Simulation summary

With rVV10, we obtain for Ta2SnVS8 (space group Pmm2) a cell volume per atom of 20.8 Å³/atom.